Calculated properties

According to r2SCAN, Sm<sub>2</sub>Mo<sub>2</sub>C<sub>3</sub> (C2/m) has a theoretical density of 8.04 g cm⁻³, an energy above the lowest-energy combination of other phases of 12 meV atom⁻¹ and a density of states at the Fermi level of 0.44 per eV per atom. According to r2SCAN, Ti<sub>2</sub>Mn (Fd-3m) has a theoretical density of 5.34 g cm⁻³, an energy above the lowest-energy combination of other phases of 21 meV atom⁻¹, a cohesive energy of the solid of 4.26 eV per atom and a density of states at the Fermi level of 0.71 per eV per atom. According to r2SCAN, Zn<sub>3</sub>BeTe<sub>4</sub> (I-42m) has a theoretical density of 5.51 g cm⁻³, an energy above the lowest-energy combination of other phases of 7 meV atom⁻¹ and a cohesive energy of the solid of 2.70 eV per atom. At the r2SCAN level, SrRhCd2 (Cmcm) shows a theoretical density of 7.27 g cm⁻³, an energy above the lowest-energy combination of other phases of 23 meV atom⁻¹, a cohesive energy of the solid of 2.70 eV per atom and a density of states at the Fermi level of 0.47 per eV per atom. At the r2SCAN level, TaNb2Au (P42/mmc) shows a theoretical density of 13.19 g cm⁻³, an energy above the lowest-energy combination of other phases of 25 meV atom⁻¹, a cohesive energy of the solid of 6.17 eV per atom and a density of states at the Fermi level of 1.40 per eV per atom. At the r2SCAN level, scheelite-type BaMoO4 (I41/a) shows a theoretical density of 4.90 g cm⁻³, an energy above the lowest-energy combination of other phases of -114 meV atom⁻¹ and a cohesive energy of the solid of 5.91 eV per atom. When it is measured, the density is 4.975 g/cm³ (298 K). At the r2SCAN level, LaIr2 (Fd-3m) shows a theoretical density of 15.22 g cm⁻³, an energy above the lowest-energy combination of other phases of -116 meV atom⁻¹, a cohesive energy of the solid of 6.84 eV per atom and a density of states at the Fermi level of 0.31 per eV per atom. At the r2SCAN level, LaIn3 (Pm-3m) (no spin) shows a theoretical density of 7.41 g cm⁻³, a cohesive energy of the solid of 3.37 eV per atom and a density of states at the Fermi level of 0.576 per eV per atom. At the r2SCAN level, OsAl3 (P42/mnm) shows a theoretical density of 6.40 g cm⁻³, an energy above the lowest-energy combination of other phases of 64 meV atom⁻¹ and a cohesive energy of the solid of 5.18 eV per atom. According to r2SCAN, Fe<sub>4</sub>RhSi (P4/mmm) has a theoretical density of 8.26 g cm⁻³, an energy above the lowest-energy combination of other phases of 121 meV atom⁻¹, a cohesive energy of the solid of 4.98 eV per atom and a density of states at the Fermi level of 0.43 per eV per atom. At the r2SCAN level, UIr<sub>3</sub>B<sub>2</sub> (P6/mmm) shows a theoretical density of 17.10 g cm⁻³, an energy above the lowest-energy combination of other phases of -15 meV atom⁻¹, a cohesive energy of the solid of 7.15 eV per atom and a density of states at the Fermi level of 0.37 per eV per atom. At the r2SCAN level, SrZrP<sub>2</sub> (R-3m) shows a theoretical density of 4.32 g cm⁻³, an energy above the lowest-energy combination of other phases of -28 meV atom⁻¹, a cohesive energy of the solid of 5.00 eV per atom and a density of states at the Fermi level of 0.10 per eV per atom. According to r2SCAN, ZrTi4N2 (R-3m) has a theoretical density of 5.29 g cm⁻³, an energy above the lowest-energy combination of other phases of 102 meV atom⁻¹, a cohesive energy of the solid of 6.01 eV per atom and a density of states at the Fermi level of 0.93 per eV per atom. At the r2SCAN level, Dy<sub>2</sub>HfS<sub>5</sub> (Pnma) shows a theoretical density of 6.84 g cm⁻³ and an energy above the lowest-energy combination of other phases of 5 meV atom⁻¹. At the r2SCAN+U level, CrVO4-type TiPO4 (Cmcm) shows a theoretical density of 3.50 g cm⁻³ and an energy above the lowest-energy combination of other phases of -45 meV atom⁻¹. According to r2SCAN, normal spinel MgAl<sub>2</sub>O<sub>4</sub> has a theoretical density of 3.59 g cm⁻³, an energy above the lowest-energy combination of other phases of -41 meV atom⁻¹ and a cohesive energy of the solid of 6.15 eV per atom. Experimentally, it has a density of 3.6 g/cm³ (spinel, 298 K) and a cohesive energy of 6.101 eV per atom. At the r2SCAN level, Nb<sub>2</sub>PdAl<sub>3</sub> (P6<sub>3</sub>/mmc) shows a theoretical density of 6.62 g cm⁻³, an energy above the lowest-energy combination of other phases of -64 meV atom⁻¹, a cohesive energy of the solid of 5.26 eV per atom and a density of states at the Fermi level of 0.24 per eV per atom. According to r2SCAN, Sc<sub>2</sub>Ti<sub>3</sub>Si<sub>4</sub> (P2<sub>1</sub>/c) has a theoretical density of 3.88 g cm⁻³, an energy above the lowest-energy combination of other phases of -32 meV atom⁻¹, a cohesive energy of the solid of 5.40 eV per atom and a density of states at the Fermi level of 0.70 per eV per atom. According to r2SCAN, Sc<sub>4</sub>C<sub>2</sub>S (Cmcm) has a theoretical density of 3.61 g cm⁻³, an energy above the lowest-energy combination of other phases of 52 meV atom⁻¹, a cohesive energy of the solid of 5.99 eV per atom and a density of states at the Fermi level of 0.36 per eV per atom. According to r2SCAN+rVV10, NpPt<sub>4</sub>Ag (F-43m) has a theoretical density of 17.65 g cm⁻³, an energy above the lowest-energy combination of other phases of -47 meV atom⁻¹, a cohesive energy of the solid of 6.08 eV per atom and a density of states at the Fermi level of 0.45 per eV per atom. At the r2SCAN+U level, kosmochlor (NaCrSi<sub>2</sub>O<sub>6</sub>) shows a theoretical density of 3.59 g cm⁻³ and an energy above the lowest-energy combination of other phases of -37 meV atom⁻¹. As measured, it has a density of 3.56 g/cm³ (kosmochlor). According to r2SCAN, Cu<sub>2</sub>CdSiTe<sub>2</sub>S<sub>2</sub> (Fmm2) has a theoretical density of 5.23 g cm⁻³, an energy above the lowest-energy combination of other phases of 77 meV atom⁻¹ and a cohesive energy of the solid of 3.38 eV per atom. At the r2SCAN level, MgSnP2 (I-42d) shows a theoretical density of 3.41 g cm⁻³, an energy above the lowest-energy combination of other phases of -9 meV atom⁻¹ and a cohesive energy of the solid of 3.35 eV per atom. At the r2SCAN level, Mg<sub>2</sub>TiIn<sub>4</sub> (Cmmm) shows a theoretical density of 5.98 g cm⁻³, an energy above the lowest-energy combination of other phases of 63 meV atom⁻¹, a cohesive energy of the solid of 2.66 eV per atom and a density of states at the Fermi level of 0.49 per eV per atom. According to r2SCAN, La<sub>2</sub>Pd<sub>2</sub>Al (Immm) has a theoretical density of 7.39 g cm⁻³, an energy above the lowest-energy combination of other phases of 21 meV atom⁻¹, a cohesive energy of the solid of 4.75 eV per atom and a density of states at the Fermi level of 0.70 per eV per atom. According to r2SCAN, Si<sub>2</sub>BAs (I-42d) has a theoretical density of 3.63 g cm⁻³, an energy above the lowest-energy combination of other phases of 20 meV atom⁻¹ and a cohesive energy of the solid of 4.69 eV per atom. According to r2SCAN+U, CuZn<sub>2</sub>V<sub>2</sub>O<sub>8</sub> (P-1) has a theoretical density of 4.46 g cm⁻³ and an energy above the lowest-energy combination of other phases of 0 meV atom⁻¹. According to r2SCAN+rVV10, sulvanite Cu3NbTe4 (P-43m) has a theoretical density of 6.40 g cm⁻³, an energy above the lowest-energy combination of other phases of -77 meV atom⁻¹ and a cohesive energy of the solid of 3.98 eV per atom. At the r2SCAN+rVV10 level, Ag<sub>2</sub>SeO<sub>4</sub> (Fddd) shows a theoretical density of 6.12 g cm⁻³, an energy above the lowest-energy combination of other phases of -51 meV atom⁻¹ and a cohesive energy of the solid of 3.49 eV per atom. At the r2SCAN level, LuAuO<sub>2</sub> (R-3m) shows a theoretical density of 10.74 g cm⁻³, an energy above the lowest-energy combination of other phases of 58 meV atom⁻¹ and a cohesive energy of the solid of 5.78 eV per atom. At the r2SCAN+rVV10 level, NbNi<sub>8</sub> (I4/mmm) shows a theoretical density of 9.39 g cm⁻³, an energy above the lowest-energy combination of other phases of 29 meV atom⁻¹, a cohesive energy of the solid of 5.21 eV per atom and a density of states at the Fermi level of 1.08 per eV per atom. According to r2SCAN, Ti8Rh7Al15 (Imm2) has a theoretical density of 5.58 g cm⁻³, an energy above the lowest-energy combination of other phases of -48 meV atom⁻¹, a cohesive energy of the solid of 5.15 eV per atom and a density of states at the Fermi level of 0.54 per eV per atom.